{"formula": "2H-tungsten(IV) selenide", "case": "gallium incorporated on the tungsten sublattice", "xc": "HSE06 hybrid DFT", "d_min(Ga–Se), q = 0 [Å]": 2.54, "displacement of Ga from the lattice site in charge state 0 [Å]": 0.08, "d_min(Ga–Se), q = -2 [Å]": 2.51, "displacement of Ga from the lattice site in charge state -2 [Å]": 0.08}
{"formula": "zinc blende ZnSe", "sg": "F-43m", "case": "gallium incorporated on the zinc sublattice", "xc": "DD-RSH-CAM", "d_min(Ga–Se), q = -1 [Å]": 2.59, "displacement of Ga from the lattice site in charge state -1 [Å]": 1.59}